(1 0 0) orthorhombic uranous-uranic oxide surface [No. 65], 6.9 Å thick film
functional: SevenNet-l3i5 (machine-learned potential)
surface energy σ: 0.50 J m-2

(11-20) rhombohedral KZrTe2 surface [No. 160], 8.1 Å thick film
functional: optB88-vdW
remark: doubtful: it includes the strain energy of another functional's geometry
surface energy σ: 0.46 J m-2

monoclinic Fe4Co5Ni7 [No. 10], neutral iron vacancy (site 3 of 4), 32-atom cell, chemical potentials of the pure elements
functional: r²SCAN
E_f: 2.25 eV

monoclinic pentavanadium octasulfide [No. 12], substitutional rhenium on the sulfur site (site 1 of 3), 1 in every 16 substituted
functional: GGA-PBEsol
remark: doubtful: the moment doesn't fit the electron count, so bands are partly filled on this k-mesh
average DOS within approximately ±0.4 eV of the Fermi level: 0.677 states/eV per atom
spin polarization near the Fermi level: 8.58 %
total magnetization of the cell: 1.717 μB
largest local spin magnetic moment μ_spin: 1.314 μB

triclinic InAl3B2As6 [No. 1], substitutional germanium on the boron site (site 1 of 2), 1 in every 4 substituted
functional: r²SCAN
substitution energy: -1.06 eV

monoclinic CdAl4SbAsP2Se [No. 6]
functional: r2SCAN+D3(BJ)
calculated VBM–CBM gap: 1.08 eV

monoclinic Ti2MnTe6 [No. 12]
functional: TM
remark: doubtful: it includes the strain energy of another functional's geometry
formation energy per atom: -0.58 eV per atom

(11-20) trigonal TiTa2Mo6 surface [No. 162], 7.7 Å thick film
functional: GGA-PBEsol
surface energy σ: 3.21 J m-2

tantalum disulphide, substitutional arsenic on the sulfur site in a sheet, 4.17% As-doped
functional: GGA-PBEsol
remark: doubtful: the cells may differ in a second way, such as a distortion that only some of them made, so their differences needn't come from the stated change
E_vac − EF: 5.89 eV

orthorhombic LuMn2C2 [No. 70]
functional: MACE-MPA-0 (machine-learned potential)
mean atomic volume: 11.2 Å^3/atom

(0001) hexagonal Pd3Cu surface [No. 194], 4.4 Å thick film
functional: PBEsol+SOC
calculated VBM–CBM gap: 0.00 eV

PdAl6Ge2 [P31m], neutral Ge-on-Al antisite (11-fold site), 27-atom cell
functional: r²SCAN
average DOS within approximately ±0.4 eV of the Fermi level: 0.290 states/eV per atom

FePd2Ni6 [C2/m], (001) surface, 10.8 Å film
functional: HISS
remark: doubtful: the run may have ended in a false, metastable or unconverged electronic or spin state
average DOS within approximately ±0.2 eV of the Fermi level: 0.169 states/eV per atom
spin polarization near the Fermi level: 29.85 %
largest local spin magnetic moment μ_spin: 3.429 μB

monoclinic Sb2SSeTe [No. 12], nanosheet, number of layers: 3
functional: r2SCAN+D3(BJ)
calculated VBM–CBM gap: 0.23 eV

cubic Nb3V [No. 225], neutral niobium vacancy (next to 4 Nb and 4 V), 32-site supercell, μ_V at the V-rich limit
functional: PET-MAD-S 1.6 (machine-learned potential)
E_f: 3.01 eV

UCrO4 [P21/c]
functional: GGA-PBEsol
magnetic moment: 0.67 Bohr magnetons per atom

Ni5AsTe2 [I4/mmm], sheet, 1 layer
functional: rVV10
formation energy per atom: -0.06 eV per atom

hexagonal HfNi6Si4 [No. 187], neutral nickel-on-silicon antisite defect (9-fold site), 33-atom cell, chemical potentials of the pure elements
functional: r²SCAN
E_f: 3.02 eV

alpha-V2O5 [Pmmn], (100) surface, 3.5 Å film
functional: SG4
EA: 5.07 eV
experiment: V2O5 (Pmmn): electron affinity 6.46 eV

(1 0 0) orthorhombic CsCuS surface [No. 63], 5.3 Å thick film
functional: GGA-PBEsol
IP: 2.10 eV

palmierite-type strontium orthovanadate, substitutional phosphorus on the oxygen site (5-fold site), 1 in every 32 substituted
functional: r²SCAN
substitution energy: 6.46 eV

MnS6F2 [C2/m]
functional: PBEsol+SOC
remark: not the ground state; doubtful
harmonic average of the effective mass of holes over crystal directions: 2.761 m_e

trigonal Ba3TiSn2O9 [No. 164], substitutional lead on the tin site, 1 in every 4 substituted
functional: DD-RSH-CAM
calculated maximum gap around the Fermi energy: 4.180 eV
calculated E_gap (HOMO-LUMO): 4.180 eV

trigonal CdZn7S5Se3 [No. 156], substitutional antimony on the sulfur site (site 2 of 5), 1 in every 15 substituted
functional: HSE06
calculated E_gap (HOMO-LUMO): 0.000 eV

thortveitite-type dimanganese diphosphate [No. 12]
functional: PBEsol+DMFT
remark: not the ground state
largest local d moment surviving at long times in the paramagnet: 4.873 μB
largest equal-time local magnetic moment of any d shell: 4.886 μB

tetragonal SrMg6Al2 [No. 123], substitutional calcium on the strontium site, 1 in every 4 substituted
functional: GGA-PBEsol
average DOS within approximately ±0.4 eV of the Fermi level: 0.432 states/eV per atom

BaSrMgTaO6 [F-43m], K substituting for Sr, 1 in 4
functional: HSE06
substitution energy: 5.22 eV

tetragonal cesium strontium trifluoride [No. 127], neutral interstitial cesium, 30-site supercell
functional: r2SCAN0
remark: doubtful
total magnetization of the cell: 0.500 μB
largest local spin magnetic moment μ_spin: 0.078 μB

tetragonal AgCuHgSiSe4 [No. 82], substitutional indium on the mercury site, 1 in every 4 substituted
functional: r2SCAN+D3(BJ)-ATM
substitution energy: -0.27 eV

(1 0 0) tetragonal BaAuZnGa2 surface [No. 119], 4.6 Å thick film
functional: GGA-PBEsol
E_vac − EF: 3.44 eV

rhombohedral BiSbAs2 [No. 160], substitutional tin on the antimony site, 1 in every 7 substituted
functional: rVV10
substitution energy: -0.21 eV

monoclinic Ti2PdSi2 [No. 12], neutral silicon-on-palladium antisite defect, 30-atom cell, chemical potentials of the pure elements
functional: r²SCAN
E_f: 1.29 eV